Simulation summary

OFR2 gives TaNb2WC4 [R-3m] (R-3m order with 20% unlike pairs) (remark: doubtful: it includes the strain energy of another functional's geometry) an energy difference ΔE with respect to the R3m arrangement having 20% dissimilar-atom pairs of 2.368 meV/atom.
SevenNet-0+D3(BJ) (machine-learned potential) gives MgCdHg2Se4 [R3m, no. 160] (R3m ordered phase, 30% dissimilar pairs) an energy difference ΔE with respect to the R3m arrangement having 20% dissimilar-atom pairs of 3.475 meV/atom.
PET-OMat-S (machine-learned potential) gives ScIn2Al2N5 [R3m, no. 160] (R3m ordered phase, 40% dissimilar pairs) an energy difference ΔE with respect to the R3m arrangement having 20% dissimilar-atom pairs of -9.612 meV/atom.
SevenNet-l3i5 (machine-learned potential) gives Pb4SSe2Te [R3m, no. 160] (R3m ordered phase, 30% dissimilar pairs) an energy difference ΔE with respect to the R3m arrangement having 20% dissimilar-atom pairs of 0.804 meV/atom.
optPBE-vdW predicts that MgCd2Sn2Se5 [R-3m, no. 166] (R-3m ordered phase, 40% dissimilar pairs) (remark: doubtful: it includes the strain energy of another functional's geometry) has an energy difference ΔE with respect to the R3m arrangement having 20% dissimilar-atom pairs of 1.997 meV/atom.
r2SCAN predicts that Al5N2PAs2 [R3m, no. 160] (R3m ordered phase, 40% dissimilar pairs) has an energy difference ΔE with respect to the R3m arrangement having 20% dissimilar-atom pairs of -0.062 meV/atom.
HSE06 predicts that Ge4SSeTe2 [R3m, no. 160] (R3m ordered phase, 30% dissimilar pairs) (remark: doubtful: it includes the strain energy of another functional's geometry) has an energy difference ΔE with respect to the R3m arrangement having 20% dissimilar-atom pairs of 1.042 meV/atom.
PET-MAD-S 1.6 (machine-learned potential) gives Ge4S2SeTe [R3m, no. 160] (R3m ordered phase, 10% dissimilar pairs) an energy difference ΔE with respect to the R3m arrangement having 20% dissimilar-atom pairs of -2.047 meV/atom.
PBEsol gives Cd2HgZn2Te5 [R3m, no. 160] (R3m ordered phase, 10% dissimilar pairs) an energy difference ΔE with respect to the R3m arrangement having 20% dissimilar-atom pairs of -0.276 meV/atom.
HSE06 predicts that MgBe2Zn2S5 [R3m, no. 160] (R3m ordered phase, 10% dissimilar pairs) has an energy difference ΔE with respect to the R3m arrangement having 20% dissimilar-atom pairs of -3.147 meV/atom.